## La3Ru2B2N3 in I4/mmm
DFT (r2SCAN) results
abs. cross section per particle volume (small sphere in water, 400–700 nm): 23 μm²/μm³
abs. cross section per particle volume (small sphere in water, 700–1350 nm): 7.0 μm²/μm³

## YIrGa$_{4}$Al in P4/mmm
DFT (r2SCAN) results
abs. cross section per particle volume (small sphere in water, 400–700 nm): 16 μm²/μm³
abs. cross section per particle volume (small sphere in water, 700–1350 nm): 5.4 μm²/μm³

## Ti$_{2}$Ta$_{2}$Nb$_{3}$ in C2/m
DFT (r2SCAN) results
abs. cross section per particle volume (small sphere in water, 400–700 nm): 16 μm²/μm³
abs. cross section per particle volume (small sphere in water, 700–1350 nm): 3.3 μm²/μm³

## BaLa3S4 in P63/mmc
r2SCAN+rVV10 results
abs. cross section per particle volume (small sphere in water, 400–700 nm): 25 μm²/μm³
abs. cross section per particle volume (small sphere in water, 700–1350 nm): 28 μm²/μm³

## V$_{6}$RuRh in Cmmm
DFT (r2SCAN) results
abs. cross section per particle volume (small sphere in water, 400–700 nm): 9.2 μm²/μm³
abs. cross section per particle volume (small sphere in water, 700–1350 nm): 2.7 μm²/μm³

## ordered MnGa$_{0.5}$Al$_{0.5}$ in Pmmm
DFT (r2SCAN) results
abs. cross section per particle volume (small sphere in water, 400–700 nm): 14 μm²/μm³
abs. cross section per particle volume (small sphere in water, 700–1350 nm): 5.1 μm²/μm³

## V$_{12}$Co$_{3}$Ni in Pmmm
DFT (r2SCAN) results
abs. cross section per particle volume (small sphere in water, 400–700 nm): 9.9 μm²/μm³
abs. cross section per particle volume (small sphere in water, 700–1350 nm): 2.3 μm²/μm³

## SrCaPd$_{4}$In$_{2}$ in P$\bar{6}$m2
DFT (r2SCAN) results
abs. cross section per particle volume (small sphere in water, 400–700 nm): 33 μm²/μm³
abs. cross section per particle volume (small sphere in water, 700–1350 nm): 6.6 μm²/μm³

## NiSn in P6$_{3}$/mmc
DFT (r2SCAN) results
abs. cross section per particle volume (small sphere in water, 400–700 nm): 15 μm²/μm³
abs. cross section per particle volume (small sphere in water, 700–1350 nm): 6.0 μm²/μm³

## TbNi2Si2 in I4/mmm
DFT (r2SCAN) results
abs. cross section per particle volume (small sphere in water, 400–700 nm): 22 μm²/μm³
abs. cross section per particle volume (small sphere in water, 700–1350 nm): 7.3 μm²/μm³

## Tm$_{2}$OsB$_{6}$ in Pbam
DFT (r2SCAN) results
abs. cross section per particle volume (small sphere in water, 400–700 nm): 9.2 μm²/μm³
abs. cross section per particle volume (small sphere in water, 700–1350 nm): 3.2 μm²/μm³

## SrPd$_{4}$As$_{2}$ in Cmmm
DFT (r2SCAN) results
abs. cross section per particle volume (small sphere in water, 400–700 nm): 21 μm²/μm³
abs. cross section per particle volume (small sphere in water, 700–1350 nm): 7.5 μm²/μm³